Calculated properties

transition-state theory on rev-vdW-DF2//r2SCAN+rVV10 gives HfCl4 adsorbed on a full inhibitor layer of trimethoxy(phenyl)silane (bound by SiPh(OMe)3 + H* → SiC8H11O2* + CH4O; 2.1 per nm²) on amorphous SiO2 with 4.1 OH per nm² (1.45 nm² cell, gas at 10 Pa) (remark: not checked against measurements; one patch of a glass that a learned potential made; the slab has a lower form; with estimated vibrations) a log10 θ_eq of the intact molecule at 250 °C, neglecting reactions of -4.4.